## wurtzite AlN (P63mc), Pd on Al's site, charge -1, spin 1, about Cs symmetry, nucleus: Al with 4 N at 1.85 to 1.91 Å, 3.09 Å from the atom with the most spin, mean of 2 alike
DD-PBE0 on HSE06 geometries results
²⁷Al C_Q: -4.54 MHz
integrated spin magnetization in the atom's Voronoi volume: 0.003 electrons